First-principles data

[PBEsol] cubic HfTi₂PbO₆ in Fm-3m, under an applied pressure of 8 GPa (remark: doubtful): density of states within about 0.2 eV of the Fermi level = 0.444 states/eV per atom, largest spin moment on one atom = 0.590 μB
[MS2] tetragonal Al₅Rh in P4/mmm: density of states within about 0.2 eV of the Fermi level = 0.333 states/eV per atom
[TASK] Ru3Si in Fm-3m: density of states within about 0.2 eV of the Fermi level = 0.816 states/eV per atom, mean Fermi velocity = 2.824 10⁵ m/s, spin polarisation near the Fermi level = 34.39 %, largest spin moment on one atom = 1.891 μB
[LDA] h-Al₂Ti: density of states within about 0.2 eV of the Fermi level = 0.442 states/eV per atom